First-principles data

crystalline Ta3HfC4 on amorphous Al2O3 with 4.5 O/nm² between them was studied in r2SCAN (remark: a learned potential made the glass), where its vacuum WF of the gate electrode with the dielectric removed equals 4.797 eV.
Within r2SCAN, amorphous ZrO2 with a crystalline MoRu overlayer, with 4.5 O/nm² at the interface (remark: a learned potential made the glass) is found to have a vacuum WF of the gate electrode with the dielectric removed of 5.338 eV and an unrelaxed work of separation of 2.909 J/m².
Within r2SCAN, amorphous ZrO2 with a crystalline Hf3ZrC4 overlayer, with 4.5 O/nm² at the interface (remark: a learned potential made the glass; this method failed its lab check) is found to have an effective work function of 3.491 eV.
Im-3m W(100) on Ia-3 In2O3(100) was studied in r²SCAN+rVV10, where its shortest interatomic distance across the interface equals 1.93 Å.
Within r²SCAN with hybrid band edges, amorphous Al2Zn2O5 on 4H-SiC (remark: a learned potential made the glass; this method failed a lab check: barrier for electrons) is found to have a conduction band offset ΔE_c (positive if lower in 4H-SiC) of -0.526 eV.
Within a dielectric-dependent hybrid+SOC, the interface of Y0.5Bi0.5AlO3 with BiAlO3 grown on BiAlO3(001) (remark: this method failed a lab check: barrier for electrons) is found to have a conduction band offset ΔE_c (positive if lower in Y0.5Bi0.5AlO3) of -1.178 eV.
Within r²SCAN+rVV10, P4/mbm Mo3B2(100) on Pm-3m MgAu(110) is found to have an interface separation energy of 2.90 J/m², a shortest interatomic distance across the interface of 2.38 Å and a work function difference (Mo3B2 minus MgAu) of 0.31 eV.
La in place of Co at the interface of CoSi2(001) on Si0.5Ge0.5(001) (1.62×10¹⁴ per cm²) was studied in HSE06 (remark: another sort of site lies lower; the contact is strongly strained; a lone dopant may differ; an idealized interface; the same calculation in r2SCAN failed its lab check), where its substitutional site energy on the Ge site at the interface, relative to the main interface site equals -1.37 eV, its substitutional site energy on the Co site at the interface, relative to the main interface site equals 0.00 eV and its energy for Co-site substitution in the CoSi2 interior with respect to the main interfacial site equals 2.56 eV.
the Si2N2O(110)–TiN(001) interface was studied in r²SCAN+rVV10 (remark: this method failed its lab check), where its work of interfacial separation per unit area equals 1.51 J/m², its min(W_sep, 2γ_metal) equals 1.51 J/m² and its equilibrium contact angle equals 99 deg.
Within r²SCAN+rVV10 with HSE06 band edges, Pd4S(001)/rhombohedral Ga2O3(01-12) (remark: this method failed a lab check: a barrier's change between two metals on one substrate) is found to have an electron injection barrier of 1.59 eV and a hole injection barrier of 3.05 eV.
the Na2O(111)–Ag(001) interface was studied in r²SCAN+rVV10 with HSE06 band edges, where its electron injection barrier equals 2.44 eV.
amorphous SiO2 with a HfTi overlayer was studied in r2SCAN (remark: a learned potential made the glass), where its effective work function equals 3.698 eV, its vacuum WF of the gate electrode with the dielectric removed equals 3.423 eV and its unrelaxed work of separation equals 3.730 J/m².
a ZrGe2 contact to AlGaSb2(001) was studied in r2SCAN, where its interfacial energy equals 0.46 J/m².
a PtS2(0001)/KPrTe2(0001) heterostructure was studied in r²SCAN+rVV10 with HSE06 band edges (remark: 4f levels left out), where its valence band offset ΔE_v (positive if lower in KPrTe2) equals -1.11 eV and its conduction band offset ΔE_c (positive if lower in KPrTe2) equals -1.51 eV.
Within r²SCAN+rVV10, the LuVO4(100)/NiBr2(0001) interface is found to have an interface separation energy of 0.29 J/m², a shortest interatomic distance across the interface of 3.14 Å and a dipole potential step across the interface of 0.18 eV.
Within r²SCAN+rVV10, the MoSi2(001)/hexagonal CuI(11-20) interface (remark: this method failed a lab check: work of separation) is found to have an interface separation energy of 0.94 J/m².
the monoclinic MoO2(10-1)/HfSe3(001) interface was studied in r²SCAN+rVV10 (remark: this method failed a lab check: work of separation), where its interface separation energy equals 0.25 J/m².
Within r²SCAN+rVV10, Pm-3m YPt3(100) on Pnma PbCl2(100) is found to have a shortest interatomic distance across the interface of 2.48 Å and a dipole potential step across the interface of -0.88 eV.
La on InGaP2(110) was studied in r²SCAN with HSE06 band edges (remark: this method failed a lab check: a barrier's change between two contacts on one III–V crystal; this method failed a lab check: a barrier's change between two nitrides or other such compounds on Si or Ge), where its electron injection barrier equals 0.78 eV and its hole injection barrier equals 0.95 eV.
the Nb(100)/CaMgC2O6(10-14) interface was studied in r²SCAN+rVV10 (remark: this method failed a lab check: work of separation), where its interface separation energy equals 0.87 J/m².
I41/amd ThCl4(001) on P42/ncm AuBr(001) was studied in r²SCAN+rVV10 with HSE06 band edges, where its valence band offset ΔE_v (positive if lower in AuBr) equals -1.88 eV and its conduction band offset ΔE_c (positive if lower in AuBr) equals 0.70 eV.
the interface of LaScO3 with AgTaO3 grown on KNbO3(001) was studied in a dielectric-dependent hybrid+SOC (remark: this method failed a lab check: barrier for electrons), where its conduction band offset ΔE_c (positive if lower in LaScO3) equals -2.326 eV.
the B-ended Ta2B(001)–Hf(0001) interface was studied in r²SCAN+rVV10, where its work of interfacial separation per unit area equals 4.65 J/m², its min(W_sep, 2γ_metal) equals 4.33 J/m², its equilibrium contact angle equals 0 deg and its interlayer distance at the interface equals 1.53 Å.
the SrF2(111)/tetragonal MoO2(001) interface was studied in r²SCAN+rVV10 (remark: this method missed its lab check), where its out-of-plane static permittivity of the film's bulk crystal equals 6.49 and its bulk ε_∞ of the film material along the surface normal equals 2.18.
Within r2SCAN, a film of amorphous SiO2 on InSb (remark: a learned potential made the glass; this method failed its lab check) is found to have a dielectric film density of 2.308 g cm⁻³ and an electronic dielectric constant of the gate insulator of 2.179.
gallium replacing germanium at the interface between PtGe2(100) and Ge(001) (1.55×10¹⁴ per cm²) was studied in HSE06 (remark: the contact is strongly strained; an idealized interface; the same calculation in r2SCAN failed its lab check), where its segregation energy relative to bulk germanium equals -0.78 eV, its energy to transfer the dopant from the PtGe2 interior to the interface equals -0.19 eV and its impurity energy in bulk PtGe2 relative to bulk germanium equals -0.59 eV.
the Si2N2O(110)/WSi2(001) interface was studied in r²SCAN+rVV10 (remark: this method missed its lab check), where its out-of-plane static permittivity of the film's bulk crystal equals 5.92 and its bulk ε_∞ of the film material along the surface normal equals 3.20.
MgSe0.0625Te0.9375/Hg0.3125Cd0.6875Te on CdTe(110) was studied in HSE06+SOC, where its conduction band offset ΔE_c (positive if lower in MgSe0.0625Te0.9375) equals -1.228 eV, its valence band offset ΔE_v (positive if lower in Hg0.3125Cd0.6875Te) equals -0.827 eV, its calculated band gap of MgSe0.0625Te0.9375 equals 2.751 eV and its calculated band gap of Hg0.3125Cd0.6875Te equals 0.696 eV.
Within r²SCAN+rVV10, P63/mmc MgMoN2(10-12) on R3m BaTiO3(11-20) is found to have an interface separation energy of 1.50 J/m², a shortest interatomic distance across the interface of 1.93 Å and a dipole potential step across the interface of 0.87 eV.
BaNb7O9(001)/PbF2(111) was studied in r²SCAN+rVV10 with HSE06 band edges (remark: this method failed a lab check: a barrier's change between two metals on one substrate), where its hole injection barrier equals 4.67 eV.
P42/mnm SnO2(110) on I-42m Cu2CdSnTe4(101) was studied in r²SCAN+rVV10 with HSE06 band edges, where its valence band offset ΔE_v (positive if lower in Cu2CdSnTe4) equals -2.95 eV and its conduction band offset ΔE_c (positive if lower in Cu2CdSnTe4) equals -0.61 eV.
the interface of PbSnO3 with PbZrO3 grown on PbZrO3(001) was studied in a dielectric-dependent hybrid+SOC, where its valence band offset ΔE_v (positive if lower in PbZrO3) equals -0.354 eV, its calculated band gap of PbSnO3 equals 2.981 eV and its calculated band gap of PbZrO3 equals 3.495 eV.